Simulation summary

GGA-PBEsol run on CsHgBrCl2 in P21/m finished: V/N = 36.4 Å³/atom
vdW-DF3-opt1 run on tetragonal MoRh6Sn in P4/mmm, tetragonal finished: V/N = 14.5 Å³/atom